DFT results

We ran transition-state theory on r2SCAN-D4//PBE0-D3(BJ) on the gas-phase reaction TeH(OSiMe3) → Te + SiMe3(OH) (remark: not checked against measurements; the products need a change of spin) and found that its log10 of the high-pressure-limit unimolecular rate constant k∞ in s⁻¹ at 200 °C is -4.7, its log10 of the high-pressure-limit unimolecular rate constant k∞ in s⁻¹ at 300 °C is -1.6 and its log10 of the high-pressure-limit unimolecular rate constant k∞ in s⁻¹ at 400 °C is 0.6.
We ran transition-state theory on ωB97M(2)//PBE0-D3(BJ) on the gas-phase reaction GeMe3(OiPr) → GeMe3(OH) + propene (remark: not checked against measurements) and found that its log10 of the high-pressure-limit unimolecular rate constant k∞ in s⁻¹ at 200 °C is -15.3, its log10 of the high-pressure-limit unimolecular rate constant k∞ in s⁻¹ at 300 °C is -10.2 and its log10 of the high-pressure-limit unimolecular rate constant k∞ in s⁻¹ at 400 °C is -6.6.
We ran transition-state theory on CCSD(T)//PBE0-D3(BJ) on the gas-phase reaction Ti(MeCp)Et3 → Ti(MeCp)HEt2 + C2H4 (remark: not checked against measurements) and found that its log10 of the high-pressure-limit unimolecular rate constant k∞ in s⁻¹ at 200 °C is -1.6, its log10 of the high-pressure-limit unimolecular rate constant k∞ in s⁻¹ at 300 °C is 0.9 and its log10 of the high-pressure-limit unimolecular rate constant k∞ in s⁻¹ at 400 °C is 2.7.
We ran transition-state theory on PBE0-D3(BJ) on the gas-phase reaction GaCl2(NEt2) → GaCl2(NHEt) + C2H4 (remark: not checked against measurements) and found that its log10 of the high-pressure-limit unimolecular rate constant k∞ in s⁻¹ at 200 °C is -18.4, its log10 of the high-pressure-limit unimolecular rate constant k∞ in s⁻¹ at 300 °C is -12.8 and its log10 of the high-pressure-limit unimolecular rate constant k∞ in s⁻¹ at 400 °C is -8.8.
We ran transition-state theory on PBE0-D3(BJ) on the gas-phase reaction Mo(OEt)6 → MoH(OEt)5 + MeCHO (remark: not checked against measurements) and found that its log10 of the high-pressure-limit unimolecular rate constant k∞ in s⁻¹ at 200 °C is -7.2, its log10 of the high-pressure-limit unimolecular rate constant k∞ in s⁻¹ at 300 °C is -3.6 and its log10 of the high-pressure-limit unimolecular rate constant k∞ in s⁻¹ at 400 °C is -1.0.
We ran transition-state theory on r2SCAN-D4//PBE0-D3(BJ) on the gas-phase reaction GaH2(iPr) → GaH3 + propene (remark: not checked against measurements) and found that its log10 of the high-pressure-limit unimolecular rate constant k∞ in s⁻¹ at 200 °C is -0.1, its log10 of the high-pressure-limit unimolecular rate constant k∞ in s⁻¹ at 300 °C is 2.2 and its log10 of the high-pressure-limit unimolecular rate constant k∞ in s⁻¹ at 400 °C is 3.8.
When the gas-phase reaction Se(OEt)2 → Se(OH)(OEt) + C2H4 is calculated with transition-state theory on ωB97M-V//PBE0-D3(BJ) (remark: not checked against measurements), the log10 of the high-pressure-limit unimolecular rate constant k∞ in s⁻¹ at 200 °C is -14.0, the log10 of the high-pressure-limit unimolecular rate constant k∞ in s⁻¹ at 300 °C is -9.1 and the log10 of the high-pressure-limit unimolecular rate constant k∞ in s⁻¹ at 400 °C is -5.6.
We ran transition-state theory on r2SCAN-D4//PBE0-D3(BJ) on the gas-phase reaction Sr(NEt2)2 → SrH(NEt2) + EtN=CHMe (remark: not checked against measurements; the saddle lies below the separated products) and found that its log10 of the high-pressure-limit unimolecular rate constant k∞ in s⁻¹ at 200 °C is 2.1, its log10 of the high-pressure-limit unimolecular rate constant k∞ in s⁻¹ at 300 °C is 4.8 and its log10 of the high-pressure-limit unimolecular rate constant k∞ in s⁻¹ at 400 °C is 6.1.
We ran transition-state theory on ωB97M-V//PBE0-D3(BJ) on the gas-phase reaction SeH(NHtBu) → Se + tBuNH2 (remark: not checked against measurements; the products need a change of spin) and found that its log10 of the high-pressure-limit unimolecular rate constant k∞ in s⁻¹ at 200 °C is -3.1, its log10 of the high-pressure-limit unimolecular rate constant k∞ in s⁻¹ at 300 °C is -0.2 and its log10 of the high-pressure-limit unimolecular rate constant k∞ in s⁻¹ at 400 °C is 1.8.
When the gas-phase reaction Te(NHMe)2 → TeH(NHMe) + HN=CH2 is calculated with transition-state theory on ωB97M(2)//PBE0-D3(BJ) (remark: not checked against measurements), the log10 of the high-pressure-limit unimolecular rate constant k∞ in s⁻¹ at 200 °C is -9.8, the log10 of the high-pressure-limit unimolecular rate constant k∞ in s⁻¹ at 300 °C is -5.7 and the log10 of the high-pressure-limit unimolecular rate constant k∞ in s⁻¹ at 400 °C is -2.9.
We ran transition-state theory on CCSD(T)//PBE0-D3(BJ) on the gas-phase reaction AlH2(OtBu) → AlH + tBuOH (remark: not checked against measurements) and found that its log10 of the high-pressure-limit unimolecular rate constant k∞ in s⁻¹ at 200 °C is -19.0, its log10 of the high-pressure-limit unimolecular rate constant k∞ in s⁻¹ at 300 °C is -13.3 and its log10 of the high-pressure-limit unimolecular rate constant k∞ in s⁻¹ at 400 °C is -9.3.
We ran transition-state theory on ωB97M-V on the gas-phase reaction GeH3(nPr) → GeH4 + propene (remark: not checked against measurements) and found that its log10 of the high-pressure-limit unimolecular rate constant k∞ in s⁻¹ at 200 °C is -24.1, its log10 of the high-pressure-limit unimolecular rate constant k∞ in s⁻¹ at 300 °C is -17.6 and its log10 of the high-pressure-limit unimolecular rate constant k∞ in s⁻¹ at 400 °C is -12.9.
When the gas-phase reaction GaH2(NiPr2) → GaH + HNiPr2 is calculated with transition-state theory on r2SCAN-D4//PBE0-D3(BJ) (remark: not checked against measurements), the log10 of the high-pressure-limit unimolecular rate constant k∞ in s⁻¹ at 200 °C is -11.2, the log10 of the high-pressure-limit unimolecular rate constant k∞ in s⁻¹ at 300 °C is -6.9 and the log10 of the high-pressure-limit unimolecular rate constant k∞ in s⁻¹ at 400 °C is -3.8.
When the gas-phase reaction SnMe3(OEt) → SnHMe3 + MeCHO is calculated with transition-state theory on ωB97M(2)//PBE0-D3(BJ) (remark: not checked against measurements), the log10 of the high-pressure-limit unimolecular rate constant k∞ in s⁻¹ at 200 °C is -10.2, the log10 of the high-pressure-limit unimolecular rate constant k∞ in s⁻¹ at 300 °C is -6.1 and the log10 of the high-pressure-limit unimolecular rate constant k∞ in s⁻¹ at 400 °C is -3.2.
We ran transition-state theory on PBE0-D3(BJ) on the gas-phase reaction SiH3(NiPr2) → SiH2 + HNiPr2 (remark: not checked against measurements; the saddle lies below the separated products) and found that its log10 of the high-pressure-limit unimolecular rate constant k∞ in s⁻¹ at 200 °C is -15.8, its log10 of the high-pressure-limit unimolecular rate constant k∞ in s⁻¹ at 300 °C is -10.7 and its log10 of the high-pressure-limit unimolecular rate constant k∞ in s⁻¹ at 400 °C is -7.1.
When the gas-phase reaction BMe2(NHiPr) → BMe2(NH2) + propene is calculated with transition-state theory on PBE0-D3(BJ) (remark: not checked against measurements), the log10 of the high-pressure-limit unimolecular rate constant k∞ in s⁻¹ at 200 °C is -24.0, the log10 of the high-pressure-limit unimolecular rate constant k∞ in s⁻¹ at 300 °C is -17.3 and the log10 of the high-pressure-limit unimolecular rate constant k∞ in s⁻¹ at 400 °C is -12.6.